DFT results

Q: What does r2SCAN+U give for trigonal VSn2F6 [P-3m1, #164]?
A: The Sn 5s orbital occupancy per atom is 1.7, the occupied Sn 5s band centre relative to the VBM is -5.36 eV, the Sn 5p orbital occupancy per atom is 0.9, the occupied Sn 5p band centre relative to the VBM is -5.70 eV, the V 3d orbital occupancy per atom is 3.4 and the occupied V 3d band centre relative to the VBM is -0.56 eV.

Task: estimate the r2SCAN+U result for monoclinic U2LaO7 [P21/m, #11].
Answer: La 5d orbital occupancy per atom 1.1, occupied La 5d band centre relative to the VBM -4.17 eV, La 4f orbital occupancy per atom 0.2, occupied La 4f band centre relative to the VBM -3.01 eV, U 6d orbital occupancy per atom 1.5 and occupied U 6d band centre relative to the VBM -4.62 eV

Task: estimate the r2SCAN+U result for tetragonal RuSnCrO6 [P42nm, #102].
Answer: Cr 3d orbital occupancy per atom 4.0, occupied Cr 3d band centre relative to the VBM -2.52 eV, Sn 5s orbital occupancy per atom 0.6, occupied Sn 5s band centre relative to the VBM -7.36 eV, Sn 5p orbital occupancy per atom 0.8 and occupied Sn 5p band centre relative to the VBM -5.15 eV

Task: estimate the DFT-r2SCAN result for tetragonal Pd2MnMg [I4/mmm, #139].
Answer: Mn 3d orbital occupancy per atom 5.4, manganese 3d band centre (filled states only, Fermi level at zero) -3.64 eV, Pd 4d orbital occupancy per atom 9.5 and palladium 4d band centre (filled states only, Fermi level at zero) -3.58 eV

Task: estimate the DFT-r2SCAN result for Ca2Ni3AgSb4 [P-4m2].
Answer: Ni 3d orbital occupancy per atom 9.0, nickel 3d band centre (filled states only, Fermi level at zero) -1.82 eV, Ag 4d orbital occupancy per atom 9.8, silver 4d band centre (filled states only, Fermi level at zero) -5.50 eV, Sb 5s orbital occupancy per atom 1.7 and antimony 5s band centre (filled states only, Fermi level at zero) -9.85 eV

Q: What does DFT-r2SCAN give for tetragonal Zn3PdMg4 [P4/mmm, #123]?
A: The Pd 4d orbital occupancy per atom is 9.7, the palladium 4d band centre (filled states only, Fermi level at zero) is -3.36 eV, the Zn 3d orbital occupancy per atom is 10 and the zinc 3d band centre (filled states only, Fermi level at zero) is -7.68 eV.

Task: estimate the DFT-r2SCAN result for hexagonal Sn6Mn6Tb [P6/mmm, #191].
Answer: Sn 5p orbital occupancy per atom 3.0 and tin 5p band centre (filled states only, Fermi level at zero) -3.25 eV

Q: What does r2SCAN+rVV10 give for triclinic C13H7ClN2O2 [P-1, #2]?
A: The C 2p orbital occupancy per atom is 2.7, the occupied C 2p band centre relative to the VBM is -5.04 eV, the H 1s orbital occupancy per atom is 0.7, the occupied H 1s band centre relative to the VBM is -5.78 eV, the O 2p orbital occupancy per atom is 4.6 and the occupied O 2p band centre relative to the VBM is -3.49 eV.

Q: What does r2SCAN+rVV10 give for hexagonal Tl3POS3 [P63, #173]?
A: The O 2p orbital occupancy per atom is 4.9, the occupied O 2p band centre relative to the VBM is -3.70 eV, the S 3p orbital occupancy per atom is 4.5 and the occupied S 3p band centre relative to the VBM is -2.08 eV.

Task: estimate the r2SCAN+rVV10 result for monoclinic C5H6N2O3 [P21/c, #14].
Answer: N 2p orbital occupancy per atom 3.2 and occupied N 2p band centre relative to the VBM -4.83 eV

Task: estimate the r2SCAN+rVV10 result for trigonal Sn6BaTe8 [P-3, #147].
Answer: Ba 5p orbital occupancy per atom 6.0, barium 5p band centre (filled states only, Fermi level at zero) -14.17 eV, Sn 5s orbital occupancy per atom 1.8, tin 5s band centre (filled states only, Fermi level at zero) -6.26 eV, Sn 5p orbital occupancy per atom 2.0 and Te 5s orbital occupancy per atom 1.8

Task: estimate the DFT-r2SCAN result for CaGaAlS4 [Cmcm].
Answer: Ga 4s orbital occupancy per atom 0.9, occupied Ga 4s band centre relative to the VBM -7.62 eV, Ga 4p orbital occupancy per atom 1.6, Al 3p orbital occupancy per atom 1.6, S 3p orbital occupancy per atom 4.9 and occupied S 3p band centre relative to the VBM -2.38 eV

Task: estimate the DFT-r2SCAN result for monoclinic Ga10PdSr3O20 [C2/m, #12].
Answer: O 2p orbital occupancy per atom 5.0 and occupied O 2p band centre relative to the VBM -2.49 eV

Task: estimate the r2SCAN+rVV10 result for triclinic TaTlH2Cl8 [P-1, #2].
Answer: Tl 6s orbital occupancy per atom 2.0, occupied Tl 6s band centre relative to the VBM -2.60 eV, Tl 6p orbital occupancy per atom 0.7, Ta 5d orbital occupancy per atom 3.2, H 1s orbital occupancy per atom 0.4 and occupied H 1s band centre relative to the VBM -5.14 eV

Q: What does DFT-r2SCAN give for KTlF4 [P31]?
A: The K 3p orbital occupancy per atom is 6.0, the occupied K 3p band centre relative to the VBM is -9.05 eV, the Tl 6s orbital occupancy per atom is 0.6, the occupied Tl 6s band centre relative to the VBM is -4.27 eV, the Tl 6p orbital occupancy per atom is 0.5 and the occupied Tl 6p band centre relative to the VBM is -2.14 eV.

Task: estimate the DFT-r2SCAN result for cubic LaK2AtO6 [Fm-3m, #225].
Answer: At 6p orbital occupancy per atom 1.5, occupied At 6p band centre relative to the VBM -4.99 eV, O 2p orbital occupancy per atom 4.9 and occupied O 2p band centre relative to the VBM -1.57 eV

Q: What does DFT-r2SCAN give for delta-plutonium?
A: The Pu 6d orbital occupancy per atom is 2.1, the plutonium 6d band centre (filled states only, Fermi level at zero) is -1.60 eV, the Pu 5f orbital occupancy per atom is 5.4 and the plutonium 5f band centre (filled states only, Fermi level at zero) is -1.00 eV.

Task: estimate the DFT-r2SCAN result for hexagonal Pd6Ba2P3 [P-62m, #189].
Answer: Ba 5p orbital occupancy per atom 6.0, barium 5p band centre (filled states only, Fermi level at zero) -13.10 eV, Pd 4d orbital occupancy per atom 9.3, palladium 4d band centre (filled states only, Fermi level at zero) -3.00 eV, P 3p orbital occupancy per atom 3.9 and phosphorus 3p band centre (filled states only, Fermi level at zero) -3.64 eV

Q: What does DFT-r2SCAN give for Zr2RhIrGe2 [Pmc21]?
A: The Ge 4s orbital occupancy per atom is 1.3, the germanium 4s band centre (filled states only, Fermi level at zero) is -9.72 eV, the Ge 4p orbital occupancy per atom is 3.0 and the germanium 4p band centre (filled states only, Fermi level at zero) is -3.80 eV.

Task: estimate the DFT-r2SCAN result for GdOS [Cmce].
Answer: Gd 5d orbital occupancy per atom 1.3, occupied Gd 5d band centre relative to the VBM -4.25 eV, Gd 4f orbital occupancy per atom 7.1, occupied Gd 4f band centre relative to the VBM -4.57 eV, O 2p orbital occupancy per atom 4.8 and occupied O 2p band centre relative to the VBM -3.89 eV

Task: estimate the DFT-r2SCAN result for tetragonal GaMn2Zr3 [P4/mmm, #123].
Answer: Ga 4p orbital occupancy per atom 2.3 and gallium 4p band centre (filled states only, Fermi level at zero) -2.70 eV

Q: What does r2SCAN+U give for triclinic Mo2La5O12 [P1, #1]?
A: The O 2p orbital occupancy per atom is 4.8 and the occupied O 2p band centre relative to the VBM is -3.17 eV.

Task: estimate the DFT-r2SCAN result for BiGa2O2(AsO4) [C2/c].
Answer: O 2p orbital occupancy per atom 5.0 and occupied O 2p band centre relative to the VBM -3.02 eV

Q: What does DFT-r2SCAN give for monoclinic PaO5P [C2/c, #15]?
A: The Pa 6d orbital occupancy per atom is 1.5, the occupied Pa 6d band centre relative to the VBM is -3.34 eV, the Pa 5f orbital occupancy per atom is 1.4, the occupied Pa 5f band centre relative to the VBM is -1.99 eV, the P 3p orbital occupancy per atom is 1.0 and the occupied P 3p band centre relative to the VBM is -4.92 eV.